bare (111)-oriented rhodium surface, surface Rh atom (bonded to 9 Rh, and to N of the adsorbate; 0.1 Å above the adsorbate-free surface's top heavy atom; one of 3 alike) beside intact adsorbed NH, coverage 1.01 per nm²
functional: r²SCAN on r²SCAN+rVV10 geometries
Bader charge of Rh (ground state): 0.15 e
Bader charge of Rh (with the core hole, counting its charge): 0.01 e